At the DFT-PBEsol level, a neutral Ti vacancy in TiAs (titanium monoarsenide) (space group No. 194) (in the arsenic-rich limit, using a cell of 32 atoms) shows an E_form of 0.6 eV.

According to DFT-PBE, a neutral S vacancy (next to 1 Hf, 3 S and 3 Zr) in Zr₂HfS₆ (space group No. 164) (36-atom cell, chemical potentials of the pure elements) (remark: doubtful: it includes the strain energy of another functional's geometry) has an E_form of -0.5 eV.